Simulation summary

With HSE, we obtain for KNbI3Cl3 [R3m] a theoretical minimum vertical gap between the valence and conduction bands of 1.44 eV, a bandgap calculated with spin–orbit coupling (SOC) of 1.18 eV and a theoretical lowest direct energy gap with spin–orbit effects of 1.18 eV.
Calculations on Fr2PbCl6 [Fm-3m, No. 225] with HSE yield a theoretical minimum vertical gap between the valence and conduction bands of 2.52 eV, a bandgap calculated with spin–orbit coupling (SOC) of 2.52 eV and a theoretical lowest direct energy gap with spin–orbit effects of 2.52 eV.
With HSE, we obtain for Li2UCl6 [P-31c, No. 163] a theoretical minimum vertical gap between the valence and conduction bands of 3.20 eV.
Calculations on NpSeBr [Pmmn, No. 59] with HSE yield a theoretical minimum vertical gap between the valence and conduction bands of 2.38 eV.
Calculations on PbErCuSe3 [Pnma] with HSE (remark: 4f levels left out) yield a theoretical minimum vertical gap between the valence and conduction bands of 2.15 eV.
With HSE, we obtain for hydrated lime [P-3m1, No. 164] a theoretical minimum vertical gap between the valence and conduction bands of 6.13 eV and a bandgap calculated with spin–orbit coupling (SOC) of 6.12 eV.
With HSE, we obtain for Na3LiPu3S8 [R-3m, No. 166] a theoretical minimum vertical gap between the valence and conduction bands of 1.42 eV.
Calculations on RaAg2SnSe4 [I222, No. 23] with HSE yield a theoretical minimum vertical gap between the valence and conduction bands of 1.29 eV, a bandgap calculated with spin–orbit coupling (SOC) of 1.00 eV and a theoretical lowest direct energy gap with spin–orbit effects of 1.29 eV.